Simulation summary

1. Mo2TiTe6 in C2/m, in the Zr2TiTe6 lattice: r2SCAN+rVV10 lowest optical phonon at the zone centre (negative if imaginary) -44.58 cm⁻¹
2. LaLuCu2O2Se2 in P4mm, +2% biaxial strain in the (100) plane, other dimensions held: PBEsol lowest optical phonon at the zone centre (negative if imaginary) 41.03 cm⁻¹